DFT results

| formula | space group | functional | volume [Å³ per atom] |
|---|---|---|---|
| SrAuAs | P63/mmc | r2SCAN+SOC | 24.7 |